First-principles data

Calculations on the (110) surface of MgCdS2 in Pmc21 (14.1 Å film) with DFT (PBEsol) yield an ionization potential of 6.23 eV.
With DFT (PBEsol), we obtain for the FrOsF₆ (112̄0) surface in R3̄, #148 (12.1 Å thick film) an ionization potential of 6.56 eV.
With DFT (PBEsol), we obtain for the CuAlSSe (010) surface in Cc, #9 (3.8 Å thick film) an ionization potential of 5.90 eV.
Calculations on the NaTl₂AlF₆ (110) surface in Fm3̄m, #225 (8.8 Å thick film) with vdW-DF3-opt2 yield an ionization potential of 6.98 eV.
With HSE12, we obtain for the (010) surface of MgPb2SnSe4 in C2/m (4.2 Å film) an ionization potential of 5.42 eV.
With DFT-LDA, we obtain for the Ga₂AlB₂P₅ (010) surface in Cm, #8 (7.1 Å thick film) an ionization potential of 5.60 eV.
With r2SCAN meta-GGA, we obtain for the Rb₂CaZn₂Se₄ (010) surface in C2/m, #12 (4.1 Å thick film) an ionization potential of 4.60 eV.
With BLYP, we obtain for the PbHfO₃ (101̄1) surface in R3̄, #148 (13.9 Å thick film) an ionization potential of 4.98 eV.